[DFT (r2SCAN)] NbMoCr2C2 (#99): unit-cell parameter a = 3.080 Å, length of lattice vector c = 7.097 Å, mass per unit volume = 7.815 g/cc, mean NN distance = 2.014 Å
[DFT (r2SCAN)] Zn2HgPI3 (#6): mass per unit volume = 5.269 g/cc, mean NN distance = 2.496 Å, unit-cell parameter a = 7.056 Å, b-axis lattice constant = 4.390 Å, length of lattice vector c = 7.561 Å, interaxial angle β in the conventional cell = 90.67 deg